According to r2SCAN, triclinic Ga31Mo6 (P-1) has a mean Bader atomic volume of molybdenum of 16.3 Å³ and a mean Bader atomic volume of gallium of 17.5 Å³.
At the r2SCAN+rVV10 level, Rb3Mg2SnBr9 (P-3m1) shows a magnesium electric field gradient (Vzz) of 0.047 ×10²¹ V/m², an electric field gradient asymmetry η at the magnesium nucleus of 0.00, a Mg quadrupolar coupling magnitude of 0.226 MHz, a highest NQR transition frequency for Mg of 0.068 MHz, a tin electric field gradient (Vzz) of -0.45 ×10²¹ V/m² and an electric field gradient asymmetry η at the tin nucleus of 0.00.
At the r2SCAN+rVV10 shifted to the HSE06 gap level, orthorhombic C7H10ClN (Pca21) shows a long-wavelength limit of the optical refractive index n∞ of 1.74, a high-frequency dielectric constant ε∞ of 3.02, an optical constant n at 589 nm of 1.77, an optical anisotropy Δn in the long-wavelength limit of 0.149, a birefringence at a wavelength of 589 nm of 0.166 and a constringence of 29.
At the HSE06 level, monoclinic FeTlNaCl5 (C2/c) shows a calculated band-gap energy of 2.69 eV.
According to r2SCAN, trigonal FeY6Si2S14 (P3) has an energy above the ground-state hull of 0.0 meV/atom, a cohesive energy of 5.31 eV/atom and a density of 3.82 g/cm^3.
According to r2SCAN, tetragonal IrBa2O4 (P4/mmm) has a mh (∥ ab) of 9.8 m_e and an effective mass of holes in the c direction of 26 m_e.
At the r2SCAN+rVV10 level, orthorhombic AlScPo3 (Ama2) shows a calculated band-gap energy of 0.56 eV.
At the r2SCAN level, orthorhombic GaNi6B2 (Immm) shows an ε1 at 633 nm of -6.7 and an absorptive part ε2 of the complex permittivity for 633 nm light of 22.
At the r2SCAN+rVV10 level, trigonal Ti3Se2S4 (P3m1) shows a stiffness matrix element C11 of 138 GPa, a stiffness matrix element C12 of 29.4 GPa, a stiffness matrix element C13 of 11.0 GPa, a stiffness matrix element C33 of 42.1 GPa, a stiffness matrix element C44 of 13.3 GPa and a stiffness matrix element C14 of -3.6 GPa.
At the r2SCAN level, monoclinic Au2Pd3Ti2 (C2/m) shows a bulk modulus K of 167 GPa.
At the r2SCAN+U+rVV10 level, monoclinic Mn2CaCl6 (C2/m) shows a mean Mn spin magnetic moment including the spin polarization it induces of 5 μ_B.
At the r2SCAN+U level, Na2CoP2O7 (P42/mnm) shows an average QTAIM charge of Na of 0.91 e, an average QTAIM charge of Co of 1.43 e, an average QTAIM charge of P of 3.86 e and an average QTAIM charge of O of -1.57 e.